Computed values

According to r²SCAN, a thin film exposing the (100) face of K2MgGeSe4 (approximately 12 Å thick, indexed in the unit cell of the ordered structure) has an ionization energy of 6.04 eV.
At the r²SCAN+D3(BJ)-ATM level, the (11-20) surface of KLaS2 [R-3m] (6.4 Å film) shows an ionization energy of 4.29 eV.
At the LDA level, a (010)-oriented surface of strontium yttrium tantalate [No. 14] (thickness t = 11.7 Å) shows an ionization energy of 5.60 eV.
According to r²SCAN, the (100) surface of K2MgGeS4 [I-42m] (7.6 Å film) has an ionization energy of 6.47 eV.
According to mBEEF, a thin film exposing the (010) face of MgSiPAs (~8 Å thick ({110} of the parent tetragonal lattice), outermost As replaced by Bi) has an ionization energy of 5.20 eV.
At the r²SCAN+D3(BJ)-ATM level, a (010)-oriented surface of Li2NbO3 [No. 12] (thickness t = 13.2 Å) shows an ionization energy of 3.93 eV.
According to r²SCAN+rVV10, a (001)-oriented surface of potassium cyanide [No. 59] (thickness t = 5.3 Å) has an ionization energy of 6.64 eV.
At the N12 level, a (11-20)-oriented surface of MgCdSTe [No. 160] (thickness t = 8.6 Å) shows an ionization energy of 5.25 eV.
At the HSEsol level, a (010)-oriented surface of In3AlN3P [No. 8] (thickness t = 10.7 Å) shows an ionization energy of 4.86 eV.
At the HSE06+D3 level, an atomically thin sheet of Mo4S5Se2Te [No. 6] (2L) (remark: doubtful) shows an ionization energy of 5.12 eV.
At the HISS level, a (11-20)-oriented surface of Y3ScC2Se2 [No. 156] (thickness t = 5.5 Å) shows an ionization energy of 4.06 eV.
According to PBEsol+D3(BJ), a (11-20)-oriented surface of CdAlAsSe [No. 160] (thickness t = 6.2 Å) has an ionization energy of 5.44 eV.
At the PBEsol level, a (11-20)-oriented surface of AlB3P2As2 [No. 156] (thickness t = 6.7 Å) shows an ionization energy of 5.11 eV.
According to LDA, a (010)-oriented surface of InGaBP3 [No. 8] (thickness t = 9.1 Å) has an ionization energy of 5.45 eV.
At the AM05 level, a (100)-oriented surface of germanium(II) telluride [No. 83] (thickness t = 11.1 Å) shows an ionization energy of 4.49 eV.
According to PBEsol, a (010)-oriented surface of Ba3Mg2As4 [No. 12] (thickness t = 9.1 Å) has an ionization energy of 2.98 eV.
According to PBEsol+D3(BJ), the (11-20) surface of KNaGe2As2 [P3m1] (5.7 Å film) has an ionization energy of 3.33 eV.
At the HISS level, a (010)-oriented surface of FrLi2As [No. 59] (thickness t = 7.0 Å) shows an ionization energy of 3.05 eV.
At the LDA level, a (110)-oriented surface of perite PbBiO2Cl (thickness t = 15.3 Å) shows an ionization energy of 5.58 eV.
According to PBEsol, the (11-20) surface of KBrF6 [R-3m] (7.7 Å film) has an ionization energy of 8.51 eV.
According to LDA, a (100) film of Al2BP3 (about 7 Å thick (on the ordered crystal's own axes), with As for the outermost P) has an ionization energy of 5.37 eV.
At the WC level, a (100)-oriented surface of Cs4TeHI [No. 107] (thickness t = 11.3 Å) shows an ionization energy of 2.22 eV.
At the MS0 level, a (110)-oriented surface of PbSn2S2Se [No. 36] (thickness t = 17.0 Å) (remark: doubtful: the cells may differ in a second way, such as a distortion that only some of them made, so their differences needn't come from the stated change) shows an ionization energy of 4.70 eV.
At the vdW-DF level, a (11-20)-oriented surface of magnesium monoxide [No. 186] (thickness t = 6.5 Å) shows an ionization energy of 5.50 eV. Experiment gives MgO (Fm-3m) an ionisation energy of 6.7 eV (MIES).